| Formula | Symmetry | Case | Theory | Remark | Surface energy per unit area [J m⁻²] |
|---|---|---|---|---|---|
| filled skutterudite PrRu4As12(110) surface | - | - | DFT-r2SCAN | - | 1.27 |
| NaAcS2 | R-3m | (10-17) surface | DFT-r2SCAN | - | 0.45 |
| Sc2Au | Pnma | (001) surface | DFT-PBEsol | - | 1.53 |
| UTi3Tc4(111) surface | Pmmm, No. 47 | - | DFT-r2SCAN | - | 2.34 |
| WMo | Cmmm | (130) surface | DFT-PBEsol | - | 3.66 |
| SrRh3Zn2(21-31) surface | P6/mmm, No. 191 | - | r²SCAN+rVV10 | - | 1.76 |
| SnSi26C27(100) surface | F-43m, No. 216 | - | DFT-r2SCAN | may be polar | 3.39 |
| Mn5Ga(30-1) surface | C2/m, No. 12 | - | DFT-r2SCAN | - | 1.58 |
| Cu6AuGe(10-10) surface | P-6m2, No. 187 | - | DFT-r2SCAN | - | 1.12 |
| Cu4TiTe4(001) surface | I-42m, No. 121 | - | DFT-r2SCAN | - | 0.47 |
| maslovite (BiPtTe) | - | (210) facet | DFT-r2SCAN | - | 0.46 |
| Ho3AlN(100) surface | Pm-3m, No. 221 | - | DFT-r2SCAN | - | 1.26 |